DFT results

PBEsol run on CaAgGa6 [P4/mmm, tetragonal], at 5 gigapascals finished: average DOS within approximately ±0.2 eV of the Fermi level = 0.265 states/eV per atom
HSE06 run on PtNi2CuTi4 [P4mm, tetragonal], fixed PtNi2CuAl4 cell finished: average DOS within approximately ±0.2 eV of the Fermi level = 0.750 states/eV per atom
r2SCAN run on Ag2SnSbSe4 [P2/m] finished: average DOS within approximately ±0.2 eV of the Fermi level = 0.209 states/eV per atom
LDA run on Cr5Ru3 [Cmmm], on the lattice of Cr5Fe3 finished: average DOS within approximately ±0.2 eV of the Fermi level = 0.974 states/eV per atom
optB88-vdW run on Sr2N [R-3m] finished: average DOS within approximately ±0.2 eV of the Fermi level = 0.331 states/eV per atom, mean magnitude of the group velocity on the Fermi surface = 4.575 10⁵ m/s
r2SCAN run on TaMo3 [Immm, orthorhombic], +2% [001] uniaxial strain finished: average DOS within approximately ±0.2 eV of the Fermi level = 0.450 states/eV per atom, mean magnitude of the group velocity on the Fermi surface = 7.615 10⁵ m/s, energy relative to the unstrained structure = 5.434 meV/atom, axial stress under uniaxial loading (tensile positive) = 5.253 GPa
LDA run on PdAu3Ga6 [P3m1, trigonal], at 12 gigapascals finished: average DOS within approximately ±0.2 eV of the Fermi level = 0.279 states/eV per atom
PBEsol run on Pt3Al [Pm-3m, cubic], ε_biax = +0.8% in the (110) plane finished: average DOS within approximately ±0.2 eV of the Fermi level = 0.667 states/eV per atom, mean magnitude of the group velocity on the Fermi surface = 3.838 10⁵ m/s, energy relative to the unstrained structure = 2.568 meV/atom, half-trace of the in-plane stress tensor (compression negative) = 3.461 GPa